{"compound": "monoclinic HfO2", "system": "substitutional Ba on the Hf site complexed with the O vacancy (Ba(Hf)–V(O)), on the O site with 3 Hf neighbours at a mean 2.08 Å, net spin 0 μB at charge -2 and 1 μB at charge -3", "method": "HSE06 hybrid DFT", "remark": "the host also self-traps holes; such energies were too low in their lab check", "vertical emission energy if radiative (hole capture at charge -3) [eV]": 4.80}